Simulation summary

Ag$_{8}$In [I4/mmm] by r2SCAN (remark: metallic, and in good metals electrons carry most of the heat) -> ratio of bulk to shear moduli (K/G) 3.58, longitudinal acoustic velocity 3.66 km s⁻¹, shear sound velocity 1.65 km s⁻¹, v$_{m}$ 1.86 km s⁻¹, Debye temperature 212 K, glass limit of κ$_{lat}$ 0.57 W/(m·K)
ZnMnCr$_{2}$F$_{8}$ [C2/m] by r2SCAN+U -> elastic constant C$_{46}$ 6.1 GPa